Calculated properties

formula	space group	system	functional	remark	result
Al3Ni2	P-3m1	freestanding (10-10) thin film (t = 0.42 nm), conduction along [0001] at 300 K, 4 layers of atoms, each face ending in aluminum	r²SCAN	not checked against measurements; very sensitive to the Fermi level	ballistic conductance per width (Fermi level shifted by -0.2 eV) 0.718 G₀/nm; ballistic conductance per width (Fermi level shifted by -0.1 eV) 0.500 G₀/nm; ballistic conductance per width (Fermi level shifted by +0.1 eV) 1.28 G₀/nm; ballistic conductance per width (Fermi level shifted by +0.2 eV) 1.78 G₀/nm
lone W adatom on the Ge-alloyed Al(111) surface, with Ge in 25% of top-layer sites	-	-	r²SCAN+rVV10	the adatom is metastable, as it's lower once it enters or rearranges the surface; functionals disagree on its spin; the added element's arrangement is assumed	distance to the nearest Ge atom (at its lowest site) 2.38 Å; height above the clean surface's outermost atom (at its lowest site) 1.35 Å; magnitude of its Hirshfeld spin moment (at its lowest site) 1.26 μB
a-In-Zn-O (cation ratio In:Zn = 5:1)	-	O atom (bonded to 4 In; 3.65 Å from the defect) at an O vacancy (charge 0; the missing O was bonded to 3 In; nearest metals In at 1.5 Å, In at 1.9 Å, In at 2.7 Å, In at 2.8 Å and Zn at 2.9 Å)	LAK on r²SCAN geometries	such values missed their lab check; a learned potential made the glass	quadrupole coupling C_Q of ¹⁷O 2.29 MHz
reaction Rh(MeCp)(chd)(g) + 12 HCOOH(g) → Rh(s) + C6H6(g) + 18 CO(g) + 21/2 H2(g) + 6 H2O(g)	-	chd: 1,3-cyclohexadiene	optB88-vdW//rev-vdW-DF2	this method missed its lab check, putting depositions too far uphill	electronic reaction energy 17.68 eV; reaction free energy with each gas at 1 bar (200 °C) -0.68 eV; reaction free energy with each gas at 1 bar (300 °C) -3.85 eV; reaction free energy with each gas at 1 bar (400 °C) -7.03 eV
product complex for the gas-phase protonolysis reaction Rh(CH3O)F5 + CH3OH → Rh(CH3O)2F4 + HF	-	spin doublet	r²SCAN-D4//ωB97X-D3(BJ)	not checked against measurements; spin-contaminated; a ground state's spin is unsure	enthalpy at 298 K relative to the separated reactants -134.4 kJ/mol
HfSiO4	I4_1/amd	Ti_{Hf}–Va_{O} pair, charge +1, spin 1/2, about Cs symmetry, nucleus: Hf with 8 O at 2.11 to 2.27 Å, 3.62 Å from the atom with the most spin	HSE	-	net spin on the atom (in its Voronoi cell) 0.002 electrons; net d spin on the atom (in its PAW sphere) 0.002 electrons
Fe (isolated adatom) on HfO2 (monoclinic, bare (-111) face)	-	-	r²SCAN+rVV10	this method missed its lab check on metal adatoms; the adatom is metastable, as it's lower once it enters or rearranges the surface; functionals disagree on its spin	adsorption energy from the free atom (negative if bound) -2.230 eV
Ti-doped InGaZnO4 (R3m, 25% of Zn sites substituted, 3.1×10²¹ cm⁻³)	-	periodically doped crystal, Ga and Zn segregated by layer, neutral dopants in a Cs configuration, cell held at the pristine r2SCAN size and shape, no spin-orbit interaction	HSE06 on r²SCAN geometries	not checked against measurements; another form is close in energy, and other methods may prefer it	Fermi level above the conduction band edge (undoped host with as many electrons in jellium) 2.116 eV
B–O bond cleavage in B(OH)2-OSi(OH)3 (a borosilicate glass cluster model) by OH⁻ in aqueous solution	-	4 extra explicit H2O, [etchant] = 1 M, associative pathway	ωB97M-V/C-PCM//B3LYP-D4	this method missed its lab check	Gibbs energy of the reactant complex relative to the separated reactants (25 °C) -30.0 kJ/mol; Gibbs energy of the first transition state relative to the separated reactants (B-O forms and H transfer, 25 °C) 4.5 kJ/mol; Gibbs energy of the intermediate relative to the separated reactants (adduct, 25 °C) -38.7 kJ/mol; Gibbs energy of the second transition state relative to the separated reactants (B-O breaks, 25 °C) 5.5 kJ/mol; Gibbs energy of the product complex relative to the separated reactants (25 °C) -26.2 kJ/mol
Co substituting for Ni at the coincidence interface of NiAl(110) with Ta-terminated WC-type TaN(0001)	-	one solute atom per 1.51 nm², matched at 13:20 surface cells, rotated by 16.1°, TaN strained by 1.5% and -0.6%	RPBE	the same calculation in r2SCAN missed its lab check; an idealized interface, with no sites tried inside the TaN; the conductor would break within itself first	Rice-Wang change in the work of separation per solute atom (negative if embrittling) (solute on the NiAl fracture surface) 0.05 eV
β-Si3N4(0001) with surface densities of 6.0 nm⁻² for NH2 and 6.0 nm⁻² for NH	-	band of the C-N stretch of N bonded to C and Mo (mixed with the Mo-N stretch of N bonded to C and Mo; the higher in wavenumber of 2 such; one mode per cell) at the reacting site after the step N-H* + Mo(NtBu)2(NMe2)2 → N-Mo(NtBu)2(NMe2)* + HNMe2, slab model with a cell area of 1.5 nm²	rev-vdW-DF2	the product may have lower forms	mean length of the stretching bonds 1.442 Å
reaction Ru(CH2CHCHCH2)(PhEt)* → Ru(CH2CHCCH2)(PhEt)* + H* on Ru(10-15) precovered with 5.9 O per nm²	-	1.69 nm² cell, PhEt: ethylbenzene	harmonic transition-state theory on r²SCAN+rVV10//rev-vdW-DF2	the same calculation in rev-vdW-DF2 missed its lab check on clean surfaces' barriers; the layer rearranges into a higher form than its reference, and a lower one may exist; the search may have missed a lower arrangement of the layer; may be too fast, as any rise to the separated fragments isn't counted	log10 of the forward rate constant in s⁻¹ (200 °C) 7.6; log10 of the forward rate constant in s⁻¹ (300 °C) 8.5; log10 of the forward rate constant in s⁻¹ (400 °C) 9.2; log10 of the reaction probability per collision from the gas (300 °C, if the layer doesn't block it) 0.0
ZnO	-	Ru_{Zn}, net spin moment: 1 μB for charge +3, 0 μB for charge +2	DD-r²SCAN	such values missed their lab check	emission width at 0 K (electron capture at charge +3) 0.45 eV
Na-doped wurtzite ZnO with 4.17% cation substitution and compensating O vacancies on 2.08% of O sites	-	fully relaxed, one Zn46Na2O47 SQS, uniform switching through the layered hexagonal (P6_3/mmc) structure	GGA-PBEsol	the same calculation in r2SCAN+rVV10 missed its lab check; real films switch at far lower fields	intrinsic coercive field from the path's steepest slope (forward) 17.4 MV/cm; intrinsic coercive field from the path's steepest slope (backward) 18.3 MV/cm
a-In-Ga-O (cation ratio In:Ga = 3:1)	-	O atom (bonded to 3 In and 1 Ga at 1.88 to 2.33 Å), defect-free quenched configuration #7	HSE06 on r²SCAN geometries	such values missed their lab check; a learned potential made the glass	quadrupole coupling C_Q of ¹⁷O 2.80 MHz
wurtzite Zn0.67Mg0.33O with Ca on 16.7% of the cation sites	-	stress-free, one quasi-random Zn24Mg16Ca8O48 cell	GGA-PBEsol	not checked against measurements	static permittivity perpendicular to c (at fixed strain) 7.79; static permittivity along c (at fixed strain) 9.46
TaSi2	P6_222	Cl diffusing interstitially	PBEsol on rescaled r²SCAN geometries	not checked against measurements	migration barrier for diffusion in three dimensions (without zero-point energy) 0.90 eV; migration barrier for diffusion in three dimensions (with zero-point energy from r2SCAN) 0.89 eV
added Pd atom in a-Ti42Si8N50	-	seeded in the largest open-volume sites and relaxed, site-averaged	RPBE on r²SCAN geometries	the same calculation in r2SCAN missed its lab check; a learned potential made the glass; an estimate, as the glass settled further at some sites; the glass settled further at some sites; single hops understate the barrier to diffusion	solution energy at the easiest hop's saddle (against bulk Pd) 1.50 eV
a-In-Zn-O (cation ratio In:Zn = 1:1)	-	O atom (bonded to 4 In; 3.24 Å from the defect) at interstitial H (charge -1; as a hydroxyl; nearest metals In at 2.5 Å, In at 2.5 Å, In at 2.7 Å, Zn at 2.8 Å and In at 2.9 Å)	HSE06 on r²SCAN geometries	such values missed their lab check; a learned potential made the glass; it may ionize in a larger cell; metals trap two of the electrons, and in HSE06 such forms are almost never as stable as charge +1	quadrupole coupling C_Q of ¹⁷O 3.06 MHz
IrAl(110)/wz-AlN(0001)/IrAl(110) stack in short circuit	-	8 cation planes thick, CsCl-type IrAl strained to fit the film, abrupt single-domain model, polarized from bottom to top, with one N vacancy in the outermost layer at the top interface, one per 83 Å², neutral cell	RPBE on r²SCAN+rVV10 geometries	not checked against measurements; the electrode is strained by up to 5.8%	vacancy formation energy (relative to N2 at 0 K, uncorrected) 2.42 eV
wurtzite AlN	P63mc	C on N's site next to O on N's site, charge -1, spin 1/2, about Cs symmetry, nucleus: Al with 4 N at 1.89 to 1.93 Å, 2.94 Å from the atom with the most spin	r²SCAN on HSE06 geometries	this charge is never the stable one	quadrupole coupling eQVzz/h of ²⁷Al -2.62 MHz; net spin on the atom (in its Voronoi cell) 0.054 electrons
layer of atomic H on the TiN(100) surface	-	9.8 H/nm²	RPBE on rescaled rev-vdW-DF2 geometries	the same calculation in rev-vdW-DF2 missed its lab check on pure metals; metastable, as a structure with two adatoms bonded lies lower	mean adsorption energy per H atom (H taken from gaseous ½ H2, negative if exothermic) 0.47 eV
GaAs	-	Sn_{Ga}–H_{i} pair, charge +1, spin 1/2, about C3v symmetry, nucleus: As with 4 Ga at 2.45 Å, 6.22 Å from the atom with the most spin, mean of 3 alike	r²SCAN on HSE06 geometries	this charge is never the stable one; the isotropic part lacks core polarization; in a test radical the isotropic part was over 25% off the all-electron value	isotropic ⁷⁵As hyperfine coupling a 21.6 MHz; axial ⁷⁵As hyperfine coupling b (A∥ = a + 2b) 7.51 MHz
unsupported (001) slab of rutile SnO2 (space group P42/mnm) containing 10 cation layers	-	with 1 adsorbed HF per face in a 23 Å² surface unit cell	one-shot HSE06 on r²SCAN+rVV10 orbitals and geometries	this method missed its lab check; sensitive to the arrangement of H; the k-mesh can miss a band edge	ionisation energy (from the bulk band edge, face with the higher vacuum level) 9.38 eV; ionisation energy (from the bulk band edge, face with the lower vacuum level) 9.32 eV